{"compound": "tetragonal strontium aluminum niobate", "space_group": "I4/m", "system": "uniaxially strained by +2.4% along [110], zero transverse strain", "method": "r²SCAN", "remark": "doubtful", "static k value": 31, "experimental value": "unstrained SrAl0.5Nb0.5O3 (alloy, cubic perovskite, Fm-3m): static permittivity = 18.7 (90 K, at 10 kHz)"}
{"compound": "triclinic Ag4S7Te", "space_group": "P1", "method": "r²SCAN", "remark": "doubtful", "mh* (harmonic average over directions) [m0]": 0.829}
{"compound": "orthorhombic Ag2Sn", "space_group": "Cmcm", "method": "GGA-PBEsol", "remark": "doubtful: it relaxed to a cell whose proportions differ from the given one's by over 8%", "intrinsic resistivity at 300 K [μΩ cm]": 18}
{"compound": "tetragonal CuScY", "space_group": "P4/nmm", "method": "MACE-MPA-0 (machine-learned potential)", "C44 [GPa]": 23.98, "Voigt-Reuss-Hill Poisson ratio ν_VRH": 0.360, "vL (polycrystal) [km/s]": 4.583, "shear sound speed (polycrystalline) [km/s]": 2.140, "Debye temperature from elastic constants [K]": 251.7}
{"compound": "HfTiCN", "space_group": "Pmma", "method": "SCAN", "DOS within ~0.2 eV of EF [states/eV per atom]": 0.405}
{"compound": "tetragonal BaCuGaSi2", "space_group": "I-4m2", "method": "LDA (VWN)", "DOS within ~0.2 eV of EF [states/eV per atom]": 0.224}
{"compound": "tetragonal F4Lu3S4Sc", "space_group": "I4mm", "method": "GGA-PBEsol", "average volume per atom [A^3/atom]": 15}
{"compound": "tetragonal Se2V3", "space_group": "I4/mmm", "method": "DFT-LDA", "average volume per atom [A^3/atom]": 16}